Computed values

HgAs2 [P-3m1]; HSE06+D3; net spin moment: 0.0 μ_B/atom
cubic FeHfTe [F-43m, cubic]; r2SCAN+rVV10; volume: 18 Å³/atom